At the GGA-PBEsol level, the (001) surface of Sr2CdO3 (Immm) (10.4 Å film) shows an ionization energy of 2.82 eV.

According to rVV10, a 2D form of Li$_{2}$TeI$_{6}$ (No. 148) (2 layers) has an ionization energy of 6.45 eV.

At the GGA-PBEsol level, a 2D form of Zr$_{3}$TiS$_{4}$Se$_{4}$ shows an ionization energy of 5.59 eV.

At the HSE06 hybrid DFT level, the (100) surface of lead zirconium oxide (PbZrO$_{3}$) (No. 14) (13.9 Å film) shows an ionization energy of 5.83 eV.

At the r2SCAN meta-GGA level, the (100) surface of zinc indium tin antimonide (ZnIn$_{2}$SnSb$_{4}$) (No. 121) (12.8 Å film) shows an ionization energy of 5.04 eV.

According to sX-LDA, the (100) surface of scandium indium zinc selenide (ScInZnSe$_{3}$) (No. 11) (14.6 Å film) has an ionization energy of 5.36 eV.

At the N12 level, the (001) surface of wolframite-type InVO$_{4}$ (No. 13) (4.9 Å film) shows an ionization energy of 8.03 eV.

According to HSE12s, the (11-20) surface of RbBrF2 (R-3m) (6.8 Å film) has an ionization energy of 6.99 eV.